Simulation summary

- bare Cu(111), reaction Ru(tmm)(CO)3 → Ru(tmm)(CO)2* + CO* (Ru(tmm)(CO)3 = tricarbonyl(trimethylenemethane)ruthenium) at a full inhibitor layer of diethyl sulfide (bound by Et2S → C4H9S* + ½ H2; 2.7 per nm²), 1.48 nm² cell: r2SCAN+rVV10 (remark: not checked against measurements; the inhibitors move aside, over an unknown barrier) energy change of reaction from isolated reactants to adsorbed products 0.17 eV
- monoclinic HfO2 [P21/c], F on O's site next to interstitial F, charge +1, spin 1/2, on the O site with 3 Hf at a mean 2.08 Å, about C1 symmetry, nucleus: Hf with 7 O at 2.05 to 2.24 Å, 3.06 Å from the atom with the most spin: PBEsol on HSE06 geometries (remark: a lower, rearranged state exists) site spin magnetisation (Voronoi-cell integration) -0.005 electrons
- aniline adsorbed on fluorinated β-Ga2O3(010), with 2.9 terminal F and 8.7 bridging F per nm², adsorbed without dissociation, 0.73/nm²: ωB97M-V//r2SCAN+rVV10 (remark: not checked against measurements; the surface is metastable, as it has a lower form; a bond of the surface opens) adsorbate binding energy Eb (more negative = stronger binding) -2.28 eV
- SiCl3CH2CHCH2(ads) → SiCl2CH2CHCH2(ads) + Cl(ads) on NiSi(111) with mixed Ni/Si termination: harmonic transition-state theory on r2SCAN+rVV10//rev-vdW-DF2 (remark: the same calculation in rev-vdW-DF2 missed its lab check on barriers) log10 of the forward rate coefficient in s⁻¹ at 200 °C 4.0, log10 of the forward rate coefficient in s⁻¹ at 300 °C 5.4, log10 of the forward rate coefficient in s⁻¹ at 400 °C 6.4, log10(k_rev/s⁻¹) at 300 °C, per site at unit coverages -5.9, log10 of the reactive uptake coefficient per gas-surface collision at T = 300 °C 0.0
- bare Al(111), surface Al atom (bonded to 9 Al, and to Si of the adsorbate; 0.2 Å above the adsorbate-free surface's top heavy atom) beside intact adsorbed SiH2Cl2, coverage 0.91 per nm²: r2SCAN ΔSCF on r2SCAN+rVV10 geometries (remark: its lab check passed, but had no case like this; partly dissociated, with a bond stretched by over 18%; at best metastable, as a reacted form is lower) Al 2p3/2 core-level binding energy (CLBE, Fermi-level reference, aligned to one measured peak) 72.58 eV, ΔBE(Al 2p3/2) vs. the substrate peak -0.07 eV, initial-state part of BE(Al 2p3/2) − BE(substrate Al 2p3/2) -0.07 eV, Al 2p3/2 core-level shift from the substrate line (final-state part only) 0.00 eV
- shorted metal-ferroelectric-metal structure of Pca2_1 Hf0.5Zr0.5O2(001) with Ti-terminated TiN(111) as top and bottom electrodes, 8 cation planes thick, ordered alloy, rock-salt TiN strained to fit the film, abrupt single-domain model, polarization counted from cubic fluorite, with 1/2 O removed for each outermost cation at its top interface, polarized toward the top interface: PBEsol with a finer k-mesh on r2SCAN+rVV10 geometries (remark: not checked against measurements; the film became distorted at an interface; the reference film became distorted at an interface; includes any change in the interface's reconstruction) formation energy of the O-deficient interface from the stoichiometric one, referenced to O2 at 0 K without correction 5.28 eV per O removed
- short-circuited SrRuO3/PbTiO3/SrRuO3 (001) capacitor with a tetragonal P4mm film and RuO2-terminated electrodes, PbO-terminated film of 25 cation planes, cubic perovskite SrRuO3 electrodes coherently strained to the film, sharp interfaces, monodomain: r2SCAN+rVV10 (remark: not checked against measurements; carriers spilled into the film in r2SCAN+rVV10, so barriers and fields reflect a pinned band edge, not the interface) out-of-plane polarisation P⊥ (film-centre structure, zero field) 77.6 μC/cm², D (mid-film) 75.9 μC/cm²
- CNH(a) → NH(a) + C(a) on the cobalt (0001) surface: harmonic transition-state theory on rev-vdW-DF2 (remark: this method missed its lab check on barriers) log10 of the forward rate coefficient in s⁻¹ at 200 °C -0.8, log10 of the forward rate coefficient in s⁻¹ at 300 °C 1.3, log10 of the forward rate coefficient in s⁻¹ at 400 °C 2.9, log10(k_rev/s⁻¹) at 300 °C, per site at unit coverages 0.5
- solid HfSn(OtBu)6, P3 molecular crystal, primitive cell of 3 formula units: r2SCAN-D4//rev-vdW-DF2 (remark: the same calculation in rev-vdW-DF2 missed its lab check on differences between like compounds) sublimation energy excluding zero-point and thermal contributions 115.7 kJ mol⁻¹, ΔH_sub(298 K) estimated as ΔE_static − 2RT 110.7 kJ mol⁻¹, D4 vdW part of the vibrationless sublimation energy 90.9 kJ mol⁻¹
- the reaction MoF6* + B* → MoF5* + BF* on Mo(110): optB88-vdW//rev-vdW-DF2 (remark: the same calculation in rev-vdW-DF2 missed its lab check; an adsorbed state has a lower form, perhaps behind a barrier; further bonds break past the saddle) barrier height from the separately adsorbed reactants 0.89 eV
- two CsCl-type RuSi(110) electrodes joined by 6.7 O atoms per nm², sequence from the lowest layer up, close-packed atomic rows parallel to each other: RPBE (remark: the same calculation in r2SCAN missed its lab check; an idealized interface; the parted faces rebuild; a lower structure may exist) separation energy per unit area at the weakest plane 1.47 J m⁻²
- low-density a-InGaZnO4 model with ρ = 5.24 g·cm⁻³, Ga atom (neighbours O at 1.81, 1.82, 1.90 and 1.90 Å; nearest metal Ga at 2.98 Å), defect-free, melt-quenched sample 5: DFT (r2SCAN) (remark: not checked against measurements; a learned potential made the glass) Ga 1s XPS binding energy shift (initial-state approximation) referenced to the mean of all Ga sites in the defect-free film 0.03 eV